Simulation summary

Formula; Space group; System; Method; Density of states N(E) averaged over approximately EF ± 0.4 eV [states/eV per atom]
Pd2CuSn; P4/mmm; neutral Sn vacancy, 32-atom cell; DFT-HSE06; 0.318